DFT results

Cs2K2OsO4 (C2/m)
functional: SCAN+rVV10
largest local spin magnetic moment μ_spin: 1.303 μ_B

monoclinic BaIrO3 (C2/m)
functional: LDA
remark: doubtful: the smearing may have much effect on the result
largest local spin magnetic moment μ_spin: 0.002 μ_B

barium uranium copper selenide Ba2UCu2Se5 (C2/m)
functional: r2SCAN
largest local spin magnetic moment μ_spin: 2.151 μ_B

MnTa2S6 (C2/m), sheet, 2 layers
functional: HSEsol
largest local spin magnetic moment μ_spin: 2.176 μ_B